DFT results

r²SCAN+rVV10 predicts that the (111) facet of monoclinic RbHgSbSe₃ [No. 14] has a surface formation energy of 0.30 J/m^2. r²SCAN+rVV10 predicts that the (02-21) surface of Y2ReAl3 [R-3m] has a surface formation energy of 1.71 J/m^2. DFT-PBEsol predicts that the (100) facet of orthorhombic Ti₂Te [No. 62] has a surface formation energy of 1.10 J/m^2. DFT-r2SCAN predicts that the (131) surface of WMo2NiB3 [Cmcm] (no spin) has a surface formation energy of 3.27 J/m^2. DFT-r2SCAN predicts that the (130) facet of orthorhombic V₅AlC₂ [No. 63] has a surface formation energy of 2.43 J/m^2. DFT-r2SCAN predicts that the (101) facet of tetragonal bismuth antimonate [No. 88] has a surface formation energy of 0.35 J/m^2. r²SCAN+U predicts that the (021) facet of orthorhombic Nd₃FeO₆ [No. 36] has a surface formation energy of 1.28 J/m^2. DFT-r2SCAN gives the (12-2) surface of La4Ga2O9 [P21/c] (remark: perhaps lowered by a distortion) a surface formation energy of 1.09 J/m^2. DFT-PBEsol predicts that the (100) surface of LuScRu2 [Fm-3m] has a surface formation energy of 2.11 J/m^2. DFT-PBEsol predicts that the (100) facet of cubic Ca₃Ir₄Ge₄ [No. 217] (terminated at a different atomic plane) has a surface formation energy of 1.50 J/m^2. DFT-r2SCAN predicts that the (101̄4) facet of rhombohedral scandium sesquioxide [No. 167] has a surface formation energy of 1.66 J/m^2. DFT-r2SCAN gives the (110) facet of vasilite (Pd₁₆S₇) a surface formation energy of 1.07 J/m^2. r²SCAN+U gives the (101) facet of triclinic Li₂MnW₂O₈ [No. 2] a surface formation energy of 0.79 J/m^2. DFT-r2SCAN predicts that the (213̄1) facet of rhombohedral AgMo₆Se₈ [No. 148] (remark: perhaps lowered by a distortion) has a surface formation energy of 0.42 J/m^2. r²SCAN+U+rVV10 gives the (011̄2) facet of hematite (diiron trioxide) a surface formation energy of 1.55 J/m^2. Experiment gives Fe2O3 (R-3c) a mean surface energy of 1.357 J/m². DFT-r2SCAN gives the (131) surface of Ba5SrO6 [C2/m] a surface formation energy of 0.41 J/m^2.